Computed values

Within r²SCAN on HSE06 geometries, a K_Al center in AlN (charge -1, spin 1/2, about Cs symmetry, nucleus: Al with 4 N at 1.87 to 1.90 Å, 4.48 Å from the atom with the most spin, mean of 2 alike) (remark: the sign means little, as η is near 1) is found to have a quadrupole coupling constant CQ(²⁷Al) of -2.66 MHz.